Within r²SCAN, Ti₃IrN in Imma, No. 74 is found to have an interband imaginary permittivity ε″ at 3 eV of 17 and an interband imaginary permittivity ε″ at 5 eV of 9.8. CaZrIr₂ in P4/mmm, No. 123 was studied in r²SCAN, where its plasma energy equals 5.25 eV, its root mean square (RMS) electron velocity on the Fermi surface equals 8.00 ×10⁵ m/s, its bulk resistivity × electron mean free path equals 14.8 ×10⁻¹⁶ Ω m², its minimum plasma frequency equals 4.92 eV, its ħω_p (max) equals 5.85 eV and its ρλ along the most favorable axis equals 11.4 ×10⁻¹⁶ Ω m². Hf3Zr5N8 in R-3m was studied in r²SCAN (remark: metallic, and in good metals electrons carry most of the heat), where its Pugh ratio (K/G) equals 1.66, its longitudinal sound velocity equals 7.08 km/s, its shear-wave speed cs equals 4.09 km/s, its mean sound velocity vm equals 4.54 km/s, its Debye temperature θD equals 592 K and its lower limit of lattice thermal conductivity equals 1.6 W m⁻¹ K⁻¹. Within r²SCAN+U, ZnMn₂GaO₆ in P1, No. 1 is found to have an E_VBM − E_VBM(opposite spin) of 1.19 eV and an E_CBM(opposite spin) − E_CBM of 2.00 eV. Sc₄HfN₄ in I4/m, No. 87 was studied in r²SCAN, where its electronic density of states at the Fermi level N(EF) equals 0.26 per eV per atom. LiPbMnO₄ in Imma, No. 74 was studied in r²SCAN+U, where its separation of the two highest valence bands in the VBM spin channel equals 0.86 eV. Within r²SCAN+rVV10, SrTe₂ in I4/mcm, No. 140 is found to have an average electron effective mass of 0.44 m_0. SrSnOTe in Pnma, No. 62 was studied in r²SCAN+rVV10 shifted to the HSE06 gap, where its refractive index for 589 nm light polarised parallel to the a-axis equals 3.98, its nb(589 nm) equals 4.72 and its refractive index for 589 nm light polarised parallel to the c-axis equals 2.80.